{"compound": "Mg5La4Y", "space_group": "P4/mmm", "method": "r2SCAN+SOC", "calculated energy band gap [eV]": 0.00}
{"compound": "RbAuCdS2", "space_group": "Pcca", "method": "DFT-HSE06", "calculated energy band gap [eV]": 2.96, "experimental value": "RbAuCdS2 (orthorhombic): band gap 2.81 eV"}